Q: What does transition-state theory on RPBE with r2SCAN+rVV10's prefactor give for a single Ni adatom at an A step (with a square microfacet) of Au(111) (remark: the same calculation in r2SCAN+rVV10 missed its lab check on barriers)?
A: The edge-diffusion jump rate per path along the base of the step at 25 °C is 170 s⁻¹, the edge-diffusion jump rate per path along the base of the step at 100 °C is 21000 s⁻¹, the edge-diffusion jump rate per path along the base of the step at 250 °C is 5.3e+06 s⁻¹ and the edge-diffusion jump rate per path along the base of the step at 400 °C is 1.1e+08 s⁻¹.

Q: What does transition-state theory on RPBE with r2SCAN+rVV10's prefactor give for a single W adatom at a B step (with a triangular microfacet) of Re(0001) (remark: the same calculation in r2SCAN+rVV10 missed its lab check on barriers)?
A: The edge-diffusion jump rate per path along the base of the step at 25 °C is 120000 s⁻¹, the edge-diffusion jump rate per path along the base of the step at 100 °C is 3.4e+06 s⁻¹, the edge-diffusion jump rate per path along the base of the step at 250 °C is 1.5e+08 s⁻¹ and the edge-diffusion jump rate per path along the base of the step at 400 °C is 1.2e+09 s⁻¹.

Task: estimate the transition-state theory on PBEsol result for a single tungsten adatom at the B-type step edge, with its triangular microfacet, on ruthenium (0001) (remark: the same calculation in r2SCAN+rVV10 missed its lab check on barriers; the adatom is metastable, as it's lower once it enters or rearranges the surface).
Answer: edge-diffusion jump rate per path along the base of the step at 25 °C 0.0035 s⁻¹, edge-diffusion jump rate per path along the base of the step at 100 °C 3.1 s⁻¹, edge-diffusion jump rate per path along the base of the step at 250 °C 7300 s⁻¹ and edge-diffusion jump rate per path along the base of the step at 400 °C 540000 s⁻¹

Task: estimate the transition-state theory on PBEsol result for a single platinum adatom at the B-type step edge, with its triangular microfacet, on titanium (0001) (remark: the same calculation in r2SCAN+rVV10 missed its lab check on barriers; only a scale, as the barrier is under 3 kT).
Answer: edge-diffusion jump rate per path along the base of the step at 25 °C 2.5e+11 s⁻¹, edge-diffusion jump rate per path along the base of the step at 100 °C 3.6e+11 s⁻¹, edge-diffusion jump rate per path along the base of the step at 250 °C 5.5e+11 s⁻¹ and edge-diffusion jump rate per path along the base of the step at 400 °C 6.9e+11 s⁻¹